Computed values

[r2SCAN+rVV10] O₃ on the bare InAs(110) surface, coverage 0.64 per nm², intact (remark: at best metastable, as a reacted form is lower in r2SCAN+rVV10; a bond of the surface opens): shortest adsorbate–surface O–In distance = 2.17 angstrom, shortest adsorbate–surface O–As distance = 1.88 angstrom, largest change in oxygen-oxygen bond length on adsorption = 0.210 angstrom
[r2SCAN+rVV10] CO₂ adsorbed on hydroxylated bixbyite In₂O₃(111) with 3.4 × 10¹⁴ bridging OH per cm², coverage 0.56 per nm², intact (remark: a bond of the surface opens): shortest adsorbate–surface O–In distance = 2.23 angstrom, shortest adsorbate–surface C–O distance = 1.40 angstrom, maximum adsorption-induced C–O bond length change = 0.086 angstrom